Simulation summary

crystal	symmetry	case	functional	remark	result
model structure 4 for the SiO2-on-Si(001) system	-	mean line of the regular Si atoms inside the amorphous SiO2 in a stack	HSE06 ΔSCF	one small model of the interface; the frozen core made Si's shifts 12% too large in test molecules; includes this model's interface dipole	Si 2p binding energy shift relative to the average inside the Si layer 4.06 eV
(101)-oriented α-cristobalite SiO2 with a single-silanol surface concentration of 4.9 × 10¹⁴ cm⁻²	-	Mo atom (in CHCl3MoO2; bonded to 2 O and 3 Cl, and to O of the surface) of the adsorbed product of the step O-MoCl4* + HCOOH → O-MoCl3(O2CH)* + HCl (earlier: MoCl5 binds at O-H and loses Cl as HCl), coverage 0.61 per nm²	r2SCAN ΔSCF on r2SCAN+rVV10 geometries	its lab check passed, but had no case like this; its calibration, in a metal, may not carry over; the product may have lower forms; less sure, as electrons probably drifted into a level that the hole pulls down; about the mean of a spin-split line; functionals disagree widely; less sure for a transition metal in a compound	Mo 3d5/2 core ionization energy (relative to the vacuum level of the surface with no adsorbate, calibrated using one experimental peak) 238.70 eV
C54-TiSi2(111) surface step Si2H6(a) → SiH3SiH2(a) + H(a) (Si-terminated, 4.4 CH3CH(CH3)O/nm² preadsorbed)	-	1.36 nm² cell	optB88-vdW//rev-vdW-DF2	not checked against measurements; the surface itself rearranges; the layer rearranges into a lower form than its reference; an adsorbed state may be short-lived; the layer rearranges into a higher form than its reference, and a lower one may exist; the layer has a lower arrangement that the search missed; the search may have missed a lower arrangement of the layer	reaction energy E_rxn, non-interacting separate adsorbates 0.47 eV
ferroelectric orthorhombic (Pca2_1) Hf0.75Zr0.25O2 with 6.25% uncompensated oxygen vacancies (per O site)	-	stress-free, one quasi-random Hf24Zr8O60 cell, single domain, axis 1 the long one and 3 along the polarization as counted from fluorite	DFT (LDA)	not checked against measurements	piezoelectric strain coefficient d33 -5.4 pm/V; piezoelectric strain coefficient d31 0.3 pm/V; piezoelectric strain coefficient d32 -1.8 pm/V; piezoelectric strain coefficient d15 -0.4 pm/V; piezoelectric strain coefficient d24 7.9 pm/V; effective piezoelectric coefficient d33,f of a clamped film along c -5.99 pm/V
As dangling bond (backed by one Al, one Ga and one In) with added F near the interface of Al2O3 on As-terminated In0.5Ga0.5As(001)	-	1.1 Å into the In0.5Ga0.5As from interface 1, the upper As-terminated (001) face of In0.5Ga0.5As against Al2O3	DFT-HSE06	one site in one model; the passivant doesn't stay bonded at the defect; the defect moves or rebonds away from this site	total spin moment in charge state 0 0.00 Bohr magnetons; nearest-neighbor distance of the F atom, to Al, charge state 0 1.722 Å; partial charge of the fluorine atom from intrinsic atomic orbitals, charge state 0 -0.59 e
gas-phase dissociation B(O)Me → BO + CH3	-	-	ωB97M-V//ωB97X-D3(BJ)	not checked against measurements	bond dissociation energy at 0 K 5.02 eV
fragmentation pathway [GeBr2I2]⁺ → GeBrI2 + [Br]⁺ (gas phase)	-	-	ωB97M-V//ωB97X-D3(BJ)	not checked against measurements	energy change on dissociation at 0 K 5.18 eV
GaAs (gallium(III) arsenide)	F-43m	periodically ordered alloy containing 1 Sb_As per 4 As lattice sites, neutral Ga4As3Sb cell of symmetry P-43m, in tension along [111], other stresses relaxed	RPBE	not checked against measurements; earlier instabilities weren't tested	ideal tensile strength (first maximum of the true stress) 8.49 GPa; nominal tensile strain at the stress maximum 13.5 %; relative change in theoretical tensile strength σth vs. the pure host -11.3 %
Ge dangling bond (backed by two Ge and one Si) with added H near the interface of SiO2 on relaxed Si0.25Ge0.75(001)	-	0.5 Å into the Si0.25Ge0.75 from interface 2	HISS	one site in one model; a lower structure may be missing; the same calculation in HSE06 missed its lab check	dissociation energy for release of a free H atom, defect charge q = 0 in both initial and final states 3.35 eV; hydrogen binding energy referenced to the free atom (Fermi energy at the Si0.25Ge0.75 valence-band maximum, positive if favourable) 3.35 eV; energy gain on capture of a neutral H atom from vacuum (Fermi level at the centre of the Si0.25Ge0.75 gap, positive if exothermic) 3.10 eV; binding energy relative to an isolated H atom with the Fermi level at the conduction band minimum of Si0.25Ge0.75 (positive = bound) 2.54 eV
the reaction Mo(s) + MoOCl3(g) → 3/2 MoCl2(s) + 1/2 MoO2(s)	-	-	r2SCAN+rVV10//rev-vdW-DF2	this method missed its lab check, putting depositions too far uphill	ΔEel for the reaction -2.80 eV; ΔG at 200 °C with each gas at 1 bar -1.49 eV; ΔG at 300 °C with each gas at 1 bar -1.23 eV; ΔG at 400 °C with each gas at 1 bar -0.97 eV
antimony cluster containing 4 atoms, supported on ruthenium(0001)	-	unreacted with the surface	RPBE	the same calculation in r2SCAN+rVV10 missed its lab check; a larger cell may hold a lower, longer shape	energy of the heaped or upright form less the flat-lying form 2.93 eV
AlMo3	Pm-3n	freestanding (111) thin film (t = 0.46 nm), 7 atomic layers, both faces Al-terminated, 300 K, current along [10-1]	PBEsol on rescaled r2SCAN geometries	not checked against measurements	width-normalised ballistic conductance for a chemical potential shift of -0.2 eV 1.16 G₀/nm; width-normalised ballistic conductance for a chemical potential shift of -0.1 eV 1.98 G₀/nm; width-normalised ballistic conductance for a chemical potential shift of +0.1 eV 2.47 G₀/nm; width-normalised ballistic conductance for a chemical potential shift of +0.2 eV 2.55 G₀/nm
a free-standing (110) film of 8 cation layers cut from monoclinic (P21/c) Hf0.5Zr0.5O2	-	Hf and Zr in alternate planes, with 1 H2O taken up on each face per 38 Å² cell	LDA on r2SCAN+rVV10 geometries	not checked against measurements	E − E_ref (ref.: bulk monoclinic P21/c with isolated H2O at 0 K) 216.0 meV per cation; polymorph energy of the bulk from which the slab was cut, measured from the monoclinic (P21/c) bulk 0.3 meV per cation
otherwise H-covered Ge(110)	-	reaction P(SiH3)3(g) → P(SiH3)2* + SiH3* (dissociative adsorption) at two bonded surface atoms (bare Ge and bare Ge), 1.36 nm² cell	transition-state theory on rev-vdW-DF2//r2SCAN+rVV10	r2SCAN+rVV10 missed its lab check on barriers	log10 of the rate coefficient in s⁻¹ for crossing the barrier out of the adsorbed state at 300 °C 8.7; log10 of the rate coefficient in s⁻¹ for crossing the barrier out of the adsorbed state at 400 °C 9.3; log10 of the rate coefficient in s⁻¹ for crossing the barrier out of the adsorbed state at 500 °C 9.7
wurtzite AlN doped with 25% La on the cation sites, with the dopants aligned in continuous columns along the c axis	-	stress-free, Al36La12N48 cell, single domain	DFT-r2SCAN	not checked against measurements	elastic tensor component C11 246 GPa; elastic tensor component C12 122 GPa; elastic tensor component C13 79 GPa; elastic tensor component C33 316 GPa; elastic tensor component C44 73 GPa
O⁻ formation from gaseous MoO2(NH2) by electron-induced ion-pair dissociation, leaving MoO(NH2)⁺	-	-	CCSD(T)//ωB97X-D3(BJ)	not checked against measurements; some of this molecule's thresholds have a large triples correction	thermochemical threshold at 0 K 12.95 eV
Ag_6 on F-terminated TiN(111), F filling every site of the next N layer	-	lowest form found, unreacted with the surface	DFT-PBEsol	the same calculation in r2SCAN+rVV10 missed its lab check; a larger cell may hold a lower, longer shape; the program warned about an electronic state; an idealized termination	E_detach (one atom to an isolated adatom) 2.52 eV
Pca2_1 HfO2 (110) slab in vacuum (4 cation layers)	-	polar axis c, bare	one-shot HSE06 on r2SCAN+rVV10 orbitals and geometries	not checked against measurements; the k-mesh can miss a band edge	mean IE of the two faces 6.78 eV; depth of the conduction band minimum below the vacuum level, averaged over both faces 1.51 eV; calculated Eg (counting any surface states) 5.3 eV
α-gallium(III) nitride	-	Si at the N position, charge 0, spin 1/2, about C1 symmetry, nucleus: Ga with 3 N at 1.91 to 1.93 Å and 1 Si at 2.31 Å, 2.31 Å from the atom with the most spin	DFT-HSE06	the isotropic part lacks core polarization	⁶⁹Ga isotropic hyperfine coupling 206 MHz; ⁶⁹Ga anisotropic hyperfine parameter b (A∥ = a + 2b) 68.2 MHz
free-standing monolayer 1H-MoS2 with Nb in place of one Mo	-	in a periodic sheet of 81 atoms	r2SCAN+rVV10	-	ε_HOMO relative to E_vac -6.12 eV; lowest unoccupied molecular orbital (LUMO) energy with respect to vacuum -5.98 eV
1.5×10²¹ cm⁻³ B-doped Si3Ge (P-4m2 host, Si-site dopant fraction 4.17%)	-	ordered alloy, periodic array of neutral dopants, site beside 4 Si, at the undoped r2SCAN lattice, site symmetry -42m, no spin-orbit coupling	TASK on r2SCAN geometries	not checked against measurements; another form is close in energy, and other methods may prefer it	rigid-band EV − EF of the undoped host at the same hole density 0.479 eV; density of states at EF with the host bands unperturbed and EF shifted to give the same hole concentration 5.3e+21 per eV per cm³
La-doped wurtzite AlN with La on 4.17% of cation sites	-	stress-free, one quasi-random Al46La2N48 cell, uniform polarization reversal through the layered hexagonal structure	DFT (LDA)	not checked against measurements	ferroelectric switching energy barrier 225.8 meV per formula unit; energy of the switched state relative to the initial state, with the dopant sites unchanged 0.0 meV per formula unit; spontaneous polarisation along c, taken as half the switched charge 132.6 μC/cm²
NiSi (nickel monosilicide)	Pnma	0.2 at.% excess Si	RPBE + transition-state theory with r2SCAN vibrations	the same calculation in r2SCAN missed its lab check on diffusion in compounds; a lower path may exist	activation energy for net-transport (non-tracer) diffusion of whole formula units along the b axis at 300 °C 1.89 eV; log10 Db of whole formula units (Db in cm²/s, net transport along b, not tracer) at 100 °C -30.1; log10 Db of whole formula units (Db in cm²/s, net transport along b, not tracer) at 300 °C -20.9; log10 Db of whole formula units (Db in cm²/s, net transport along b, not tracer) at 400 °C -18.5
amorphous Ga2O3 (a-Ga2O3)	-	O atom (bonded to 3 Ga at 1.86 to 1.89 Å), defect-free, quenched sample 3	HSE06 on r2SCAN geometries	such values missed their lab check; a learned potential made the glass	oxygen-17 quadrupolar coupling C_Q 5.62 MHz